DFT results

## cluster of 4 Zn atoms on the clean β-Si3N4(0001) surface, lowest form found, unreacted with the surface
rev-vdW-DF2 results
remark: the same calculation in r2SCAN+rVV10 missed its lab check; the surface is metastable, as it has a lower form
energy per atom relative to the bulk metal: -0.43 eV
binding energy per atom against free atoms (positive if bound): 1.54 eV
energy to split into adsorbed clusters of 2 and 2 atoms: 1.37 eV

## 3-atom Re nucleus on a substrate-free MoS2 monolayer with one S vacancy for every 16 top S sites, lowest form found, unreacted with the surface
r2SCAN+rVV10 results
remark: this method missed its lab check; rests on an intact structure that is metastable against reacting with the surface; the flat form isn't level
energy per atom relative to the bulk metal: 3.25 eV
binding energy per atom against free atoms (positive if bound): 4.71 eV

## a 3-atom Ni cluster on Si(111), with one H on each top Si atom, lowest form found, including any reaction with the surface
GGA-PBEsol results
remark: the same calculation in r2SCAN+rVV10 missed its lab check; an atom lies within the surface; it reacts with the surface, and a lower structure may well be missing
energy per atom relative to the bulk metal: 0.37 eV

## 4-atom Pd cluster on TiN(111) capped by 1 ML O occupying the N sites of the following layer, lowest form found, unreacted with the surface
r2SCAN+rVV10 results
remark: this method missed its lab check; this method wrongly makes the bulk metal magnetic; an idealized termination
energy per atom relative to the bulk metal: 1.89 eV

## Re_3 on ML 1T-SnS2, lowest form found, including any reaction with the surface
r2SCAN+rVV10 results
remark: this method missed its lab check; it reacts with the surface, and a lower structure may well be missing
energy per atom relative to the bulk metal: 1.56 eV
binding energy per atom against free atoms (positive if bound): 6.40 eV

## Ni_2 on bare wz-ZnO(10-10), lowest form found, unreacted with the surface
GGA-PBEsol results
remark: the same calculation in r2SCAN+rVV10 missed its lab check
energy per atom relative to the bulk metal: 2.11 eV
binding energy per atom against free atoms (positive if bound): 3.35 eV

## a 4-atom Ta cluster on α-cristobalite SiO2(101) with 2.4 OSiMe3 and 2.4 OH per nm², lowest form found, unreacted with the surface
r2SCAN+rVV10 results
remark: this method missed its lab check; may include a change of the surface itself; an atom lies within the surface; rests on an intact structure that is metastable against reacting with the surface
energy per atom relative to the bulk metal: 3.84 eV
binding energy per atom against free atoms (positive if bound): 4.47 eV
energy to split into adsorbed clusters of 2 and 2 atoms: 5.28 eV

## supported 3-atom Co cluster on adsorbate-free C54-TiSi2(001), lowest form found, including any reaction with the surface
r2SCAN+rVV10 results
remark: this method missed its lab check; may include a change of the surface itself; it reacts with the surface, and a lower structure may well be missing; the thin slab distorts; the surface is metastable, as it has a lower form; the reference is hcp Co, though this method puts fcc lower
energy per atom relative to the bulk metal: -0.61 eV

## a 4-atom Al cluster on bare rutile TiO2(110), lowest form found, unreacted with the surface
r2SCAN+rVV10 results
remark: this method missed its lab check; an atom lies within the surface; the lowest form lies wholly beneath the top layer; depends on the slab's thickness
energy per atom relative to the bulk metal: -0.94 eV
binding energy per atom against free atoms (positive if bound): 4.68 eV
energy to split into adsorbed clusters of 2 and 2 atoms: -1.27 eV